Computed values

We ran DFT (PBE) on a neutral O vacancy defect (next to 2 Zr) in ZrNbO4 (P-4m2, tetragonal) (24 atoms per supercell) (remark: doubtful) and found that its D(E) averaged from about 0.4 eV below to about 0.4 eV above EF is 0.460 states/eV per atom. We ran DFT (PBE) on alpha-tantalum hemicarbide and found that its D(E) averaged from about 0.4 eV below to about 0.4 eV above EF is 0.268 states/eV per atom. We ran DFT (PBEsol) on a freestanding sheet of cupric oxide and found that its D(E) averaged from about 0.4 eV below to about 0.4 eV above EF is 0.455 states/eV per atom. When an Al-on-Ge substitution in Ti2GeSi3 (C222_1, orthorhombic) (1 of 4 replaced) is calculated with RPBE, the D(E) averaged from about 0.4 eV below to about 0.4 eV above EF is 0.390 states/eV per atom.